Calculated properties

Calculations on SnGeSiO6 (space group P312) with r2SCAN yield a lowest zone-center optical phonon frequency (negative if imaginary) of 217.2 1/cm, a mean high-frequency relative permittivity of 3.841, a mean long-wavelength refractive index of 1.960 and a birefringence Δn (ne − no) of -0.033.
Calculations on the Ta-Cu compound Ta3Cu2 (space group I4/mmm) with PBEsol yield a lowest zone-center optical phonon frequency (negative if imaginary) of 98.48 1/cm.
With PET-OMat-S (machine-learned potential), we obtain for the Nb-Ni-Co compound NbNiCo4 (space group F-43m) a lowest zone-center optical phonon frequency (negative if imaginary) of 79.02 1/cm.
Calculations on the tantalum selenide TaSe2 (space group R-3m) (+1% biaxial strain in the (0001) plane) with optB88-vdW yield a lowest zone-center optical phonon frequency (negative if imaginary) of 139.6 1/cm.
With Stillinger-Weber (force field), we obtain for the cadmium zinc sulfide CdZn6S7 (space group R3m) a lowest zone-center optical phonon frequency (negative if imaginary) of 33.60 1/cm.
With HSEsol, we obtain for the platinum antimonide PtSb2 (space group Fm-3m) a lowest zone-center optical phonon frequency (negative if imaginary) of 113.7 1/cm.
With PBEsol, we obtain for the V-Mo-Ni compound V3Mo3Ni2 (space group R32) a lowest zone-center optical phonon frequency (negative if imaginary) of 126.7 1/cm.
Calculations on the rubidium scandium oxide RbScO2 (space group P63/mmc) with LDA yield a lowest zone-center optical phonon frequency (negative if imaginary) of 76.15 1/cm.
With PBEsol, we obtain for the La-Co-Pd compound LaCo3Pd2 (space group Cmmm) (-1% uniaxial strain along [010]) a lowest zone-center optical phonon frequency (negative if imaginary) of 75.89 1/cm.
With r2SCAN, we obtain for ordered Ga0.5Al0.5P (space group Pmc21) a lowest zone-center optical phonon frequency (negative if imaginary) of 81.48 1/cm, a lattice thermal conductivity at 300 K, averaged over x, y and z of 47.89 W/m-K and an isotopically pure lattice thermal conductivity κ_pure at 300 K, averaged over x, y and z of 49.06 W/m-K.
Calculations on Cd2HgZnSe3S (space group Pmm2) (+2.4% biaxial strain in the (001) plane) with HSE06 yield a lowest zone-center optical phonon frequency (negative if imaginary) of 32.43 1/cm.
With r2SCAN, we obtain for the barium nickel oxide Ba3NiO4 (space group R-3c) a lowest zone-center optical phonon frequency (negative if imaginary) of -379.6 1/cm.
Calculations on the strontium hafnium vanadium oxide SrHfV2O8 (space group P-3m1) with PET-MAD-S 1.6 (machine-learned potential) yield a lowest zone-center optical phonon frequency (negative if imaginary) of -50.16 1/cm.
Calculations on Ca3SSe2 (space group Immm) with r2SCAN yield a lowest zone-center optical phonon frequency (negative if imaginary) of 115.8 1/cm, a lattice thermal conductivity at 300 K, averaged over x, y and z of 10.41 W/m-K and an isotopically pure lattice thermal conductivity κ_pure at 300 K, averaged over x, y and z of 10.97 W/m-K.
With PBEsol, we obtain for Rb2LiTlCl6 (space group Fm-3m) (on the lattice of Cs2LiTlCl6) a lowest zone-center optical phonon frequency (negative if imaginary) of -40.30 1/cm, a mean high-frequency relative permittivity of 3.332, a mean long-wavelength refractive index of 1.825 and a birefringence Δn (ne − no) of 0.000.
Calculations on the Nb-W-Au compound NbWAu2 (space group Pmmm) with PBEsol yield a lowest zone-center optical phonon frequency (negative if imaginary) of 79.21 1/cm.
Calculations on the Mg-Y-Sc compound Mg2Y3Sc (space group P4/mmm) with PET-OMAD-S (machine-learned potential) yield a lowest zone-center optical phonon frequency (negative if imaginary) of 79.94 1/cm.
With PET-OMat-S (machine-learned potential), we obtain for the Ir-Pd-Cu-Ga compound IrPdCuGa (space group F-43m) (at 10 GPa) a lowest zone-center optical phonon frequency (negative if imaginary) of 159.4 1/cm.
With PBEsol, we obtain for BAlNAs (space group R3m) a lowest zone-center optical phonon frequency (negative if imaginary) of 19.19 1/cm.
With r2SCAN, we obtain for Li2GeSSe2 (space group Imm2) a lowest zone-center optical phonon frequency (negative if imaginary) of 46.93 1/cm.
With PBEsol, we obtain for D019 Ti3Sn a lowest zone-center optical phonon frequency (negative if imaginary) of 79.65 1/cm.
With HSE06, we obtain for InPO4 (space group I41/amd) a lowest zone-center optical phonon frequency (negative if imaginary) of 119.7 1/cm.
Calculations on Fe3Al (space group Fm-3m) (+1% biaxial strain in the (001) plane) with HSE06 (remark: doubtful: the run may have ended in a false, metastable or unconverged electronic or spin state) yield a lowest zone-center optical phonon frequency (negative if imaginary) of 94.67 1/cm.
With BEEF-vdW, we obtain for anti-CdI2-type Ti2O (+4.5% shear strain between [11-20] and [1-100]) a lowest zone-center optical phonon frequency (negative if imaginary) of 148.5 1/cm.
Calculations on Mg2PN3 (space group Cmc21) with r2SCAN+D3(BJ) yield a lowest zone-center optical phonon frequency (negative if imaginary) of 243.4 1/cm, a mean high-frequency relative permittivity of 3.957 and a mean long-wavelength refractive index of 1.989.
With r2SCAN, we obtain for Na2HgCl2Br2 (space group C2) a lowest zone-center optical phonon frequency (negative if imaginary) of -35.91 1/cm.
With PBEsol, we obtain for GeSi5C6 (space group P31m) a lowest zone-center optical phonon frequency (negative if imaginary) of 220.2 1/cm, a lattice thermal conductivity at 300 K, averaged over x, y and z of 222.0 W/m-K, a κ_lat ⊥ c at 300 K of 220.2 W/m-K, a lattice thermal conductivity parallel to c (300 K) of 225.7 W/m-K and an isotopically pure lattice thermal conductivity κ_pure at 300 K, averaged over x, y and z of 264.7 W/m-K.
With rVV10, we obtain for the niobium cadmium bromide NbCdBr4 (space group C2/m) (remark: doubtful: it relaxed to a cell whose proportions differ from the given one's by over 8%) a lowest zone-center optical phonon frequency (negative if imaginary) of 40.24 1/cm.
Calculations on ilmenite NiTiO3 with PBEsol (remark: not the ground state) yield a lowest zone-center optical phonon frequency (negative if imaginary) of 194.9 1/cm.
With PBEsol, we obtain for TiPtSi (space group F-43m) (at 8 GPa) a lowest zone-center optical phonon frequency (negative if imaginary) of 279.2 1/cm, a lattice thermal conductivity at 300 K, averaged over x, y and z of 42.66 W/m-K and an isotopically pure lattice thermal conductivity κ_pure at 300 K, averaged over x, y and z of 44.87 W/m-K.
Calculations on the magnesium vanadium oxide MgV2O6 (space group C2/m) with r2SCAN (remark: doubtful: a label or description may not fit the structure that was computed) yield a lowest zone-center optical phonon frequency (negative if imaginary) of 107.5 1/cm and a mean high-frequency relative permittivity of 3.886.
Calculations on the Zr-Ag-Al compound Zr4AgAl3 (space group Pmmm) with HSE06 yield a lowest zone-center optical phonon frequency (negative if imaginary) of 73.81 1/cm.